Computed values

Crystal; Method; Remark; Log10 of the forward rate constant in s⁻¹ (200 °C); Log10 of the forward rate constant in s⁻¹ (300 °C); Log10 of the forward rate constant in s⁻¹ (400 °C); Log10 of the backward rate constant in s⁻¹ (300 °C, per site at unit coverages)
CHOH* → CH* + OH* on Ru/Si-terminated RuSi(110) with the CsCl structure; harmonic transition-state theory on r²SCAN+rVV10//rev-vdW-DF2; the same calculation in rev-vdW-DF2 missed its lab check on barriers; 3.3; 4.9; 6.0; -0.3